Simulation summary

When LaScF6 (C2, no. 5) is calculated with DFT-r2SCAN, the net magnetic moment μ is 0.00 Bohr magnetons per atom.
When ZrV2H4 (I41/a, no. 88) is calculated with DFT-PBE, the volume per atom is 8.4 A^3/atom.
We ran spin-polarised G0W0 from HSE06 (with PBEsol+U's spin-orbit coupling added) on perovskite KCoF3 (start: HSE06) and found that its SOC-corrected G₀W₀ bandgap (HSE06 starting point) is 7.61 eV, its CBM spin splitting (G0W0+SOC, HSE06 starting point) is 0.00 eV and its E(lowest empty d) − E_CBM (G₀W₀/HSE06 + SOC) is 0.42 eV.
When Li3CrF6 (C2/m, no. 12) is calculated with r2SCAN+U, the maximum magnetic moment on an individual atom is 2.40 Bohr magnetons, the spontaneous magnetization is 0.34 T and the E(lowest non-FM order) − E(FM) is 0.0 meV per magnetic atom.
When Zn4MnN4F (I-4, no. 82) is calculated with r2SCAN+rVV10, the maximum magnetic moment on an individual atom is 1.64 Bohr magnetons, the spontaneous magnetization is 0.20 T and the E(lowest non-FM order) − E(FM) is 1.5 meV per magnetic atom.
When YTaC2 (R-3m, no. 166) is calculated with DFT-PBE, the formation enthalpy is -0.51 eV atom⁻¹.
We ran PBEsol+DMFT at 600 K, paramagnetic on NiTa2O6 (P42/mnm, no. 136) and found that its largest equal-time local moment ⟨m_z²⟩^(1/2) from dynamical mean-field theory (DMFT) is 1.91 Bohr magnetons, its largest persistent on-site moment along one axis in the paramagnetic DMFT solution is 1.9 Bohr magnetons and its PM-phase electronic gap within DMFT is 3.5 eV.
When NaLaO2 (I41/amd, no. 141) is calculated with DFT-PBEsol, the formation enthalpy is -2.70 eV atom⁻¹.
We ran r2SCAN+rVV10 on RbNaIn2Te4 (I-4, no. 82) and found that its ρ is 4.62 g/cm^3, its ΔE vs. competing phases is 64 meV per atom and its cohesive energy is 2.89 eV atom⁻¹.
We ran r2SCAN+rVV10 fit to orders, Monte Carlo on Rb2CrBr2Cl2 (Cmce, no. 64) and found that its Curie temperature from exchange parameters fitted to energies of magnetic configurations is 199 K.
When FeBe3 (P4/mmm) is calculated with DFT-r2SCAN, the maximum magnetic moment on an individual atom is 1.62 Bohr magnetons, the spontaneous magnetization is 0.11 T, the magnitude of the spin polarization at the Fermi level is 10 % and the E(lowest non-FM order) − E(FM) is -57.2 meV per magnetic atom.
When SbSe2I7 (P21/m, no. 11) is calculated with DFT-HSE06, the computed bandgap energy is 1.09 eV.
When SrHgSiSe4 (Ama2, no. 40) is calculated with r2SCAN+rVV10, the ρ is 5.51 g/cm^3, the ΔE vs. competing phases is -10 meV per atom and the cohesive energy is 3.62 eV atom⁻¹.
When CaB2O4 (Ama2) is calculated with DFT-PBE, the ρ is 2.88 g/cm^3, the ΔE vs. competing phases is 54 meV per atom and the cohesive energy is 6.51 eV atom⁻¹. In the lab, CaB2O4 (II, Pccn) shows a density of 2.885 g/cm³ (high-pressure form).
When cubic CsMnF3 (Pm-3m, no. 221) is calculated with spin-polarised G0W0 from HSE06, the height of the lowest empty d state above the conduction band bottom from one-shot GW on top of HSE06 is 1.99 eV.
When LT-LiCoO2 (element: Li) is calculated with r2SCAN+U, the avg. E_bind of Li in the lattice is 4.42 eV atom⁻¹, the average voltage for complete lithium deintercalation is 4.42 V, the Li-induced volumetric strain with respect to the empty framework is 3.3 %, the E_hull of the fully Li-depleted phase (that phase excluded from the hull) is 227 meV per atom and the max. strain at 100% Li removal is 2.9 %.
We ran DFT-r2SCAN on Mn3Sb (Cmcm, no. 63) and found that its formation enthalpy is -0.13 eV atom⁻¹.
We ran r2SCAN+rVV10 on Ra(PF6)2 (P-1, no. 2) and found that its ρ is 4.33 g/cm^3, its ΔE vs. competing phases is -97 meV per atom and its cohesive energy is 4.47 eV atom⁻¹.
When LaBN2 (R-3c) is calculated with r2SCAN+rVV10, the formation enthalpy is -1.60 eV atom⁻¹.
When U2NiSb4 (P-4m2) is calculated with DFT-PBE, the ρ is 9.97 g/cm^3, the ΔE vs. competing phases is -30 meV per atom, the cohesive energy is 4.37 eV atom⁻¹ and the total DOS at the Fermi energy is 1.78 per eV per atom.
When ThFe2P2 (P4/nmm) is calculated with DFT-r2SCAN (remark: the magnetic order is undecided), the maximum magnetic moment on an individual atom is 2.71 Bohr magnetons, the spontaneous magnetization is 0.39 T, the magnitude of the spin polarization at the Fermi level is 17 % and the E(lowest non-FM order) − E(FM) is 1 meV per magnetic atom.
We ran DFT-r2SCAN on Mg3N2 (R-3c) and found that its ρ is 2.80 g/cm^3, its ΔE vs. competing phases is 56 meV per atom and its cohesive energy is 3.81 eV atom⁻¹. In experiments on Mg3N2 (Ia-3), the cohesive energy is 439.58 kcal/mol (0 K). In experiments on Mg3N2 (Mn2O3 type, Ia-3), the density is 2.712 g/cm³.
We ran r2SCAN+rVV10 on RbSbO2 (C2/c, no. 15) and found that its B0 is 31 GPa.
We ran DFT-r2SCAN on ZrNbGa (P4/nmm, no. 129) and found that its volume per atom is 18.9 A^3/atom.